Within DFT-r2SCAN, orthorhombic O4RuTi (Cmmm) is found to have a magnetization M of 0.00 μ_B/atom.